Calculated properties

derived from diffusion Monte Carlo on cohesion (with LDA's fixed nodes) and from the RPA on formation and cohesion (on r2SCAN's orbitals) run on triclinic SbPO2F6 (P-1) finished: shortfall of the RPA's cohesive energy = 0.28 eV per atom
derived from diffusion Monte Carlo on cohesion (with LDA's fixed nodes) and from the RPA on formation and cohesion (on r2SCAN's orbitals) run on SbAsSe3 (P21/c) finished: shortfall of the RPA's cohesive energy = 0.10 eV per atom
derived from diffusion Monte Carlo on cohesion (with LDA's fixed nodes) and from the RPA on formation and cohesion (on r2SCAN's orbitals) run on cubic arsenic (As) (I-43m) finished: shortfall of the RPA's cohesive energy = 0.10 eV per atom
derived from diffusion Monte Carlo on cohesion (with LDA's fixed nodes) and from the RPA on formation and cohesion (on r2SCAN's orbitals) run on CCl2F2 (Fdd2) finished: shortfall of the RPA's cohesive energy = 0.25 eV per atom